bare rhodium (111) substrate, band of the bend of CH bonded to two C and Co (mixed with the C-C stretch of CH bonded to two C and Co; the highest in wavenumber of 6 such; 2 modes per cell) at the reacting site after the step CoCp(CO)2 → Co(C5H5)(CO)* + CO*, cell covering 1.0 square nanometres by r2SCAN+rVV10 (remark: the product may have lower forms) → assigned motion's contribution to the vibrational band 59 %
hydroxyl-terminated α-Al2O3(0001) (15.3 μ-OH/nm²), band of the symmetric Mo-F stretch of F bonded to Mo (one mode per cell) at the reacting site after the step O-H* + O-MoF5* → (O)2MoF4* + HF (earlier: MoF6 binds at O-H and loses F as HF), cell covering 1.4 square nanometres by r2SCAN+rVV10 (remark: the product may have lower forms; less sure, as it couples to atoms that were held) → assigned motion's contribution to the vibrational band 61 %
α-cristobalite SiO2(101) with 4.9 single silanols per nm², band of the rock of CH3 bonded to N (mixed with the antisymmetric deformation of CH3 bonded to N; Si-N stretch of N bonded to two C and Si; the highest in wavenumber of 4 such; one mode per cell) at the reacting site after the step Hf-O-H* + SiH(NMe2)3 → Hf-O-SiH(NMe2)2* + HNMe2 (earlier: HfCl4 binds at O-H and loses Cl as HCl, then H2O replaces the grafted group's Cl with OH, releasing HCl (three times)), 1.6 nm² cell by r2SCAN+rVV10 (remark: the product may have lower forms) → assigned motion's contribution to the vibrational band 45 %
hydroxylated monoclinic HfO2(-111), with 2.3 terminal OH and 2.3 bridging OH per nm², band of the Hf-O stretch of O bonded to Hf and Si (mixed with the bend of SiH bonded to Hf and two O; the lower in wavenumber of 2 such; one mode per cell) at the reacting site after the step O-H* + SiH3(NSi2H6) → O-SiH3* + disilazane, 1.3 nm² cell by r2SCAN+rVV10 (remark: the product may have lower forms; less sure, as it couples to atoms that were held) → assigned motion's contribution to the vibrational band 34 %
β-Si3N4(0001) with 6.0 NH2 and 6.0 NH per nm², band of the wag of NH2 bonded to Hf and Si (mixed with the twist of NH2 bonded to Hf and Si; antisymmetric Si-N stretch of N bonded to Hf and two Si; the 2nd highest in wavenumber of 4 such; one mode per cell) at the reacting site after the step N-H* + HfI4 → N-HfI3* + HI, 1.5 nm² cell by r2SCAN+rVV10 (remark: the product may have lower forms) → assigned motion's contribution to the vibrational band 34 %
bare ruthenium (0001) substrate, band of the bend of CH bonded to two C and two Ru (mixed with the bend of CH bonded to two C and Ru; the higher in wavenumber of 2 such; one mode per cell) at the reacting site before the step C5H5* → C5H4* + H* (earlier: Cp is adsorbed alone), cell covering 1.0 square nanometres by r2SCAN+rVV10 → assigned motion's contribution to the vibrational band 50 %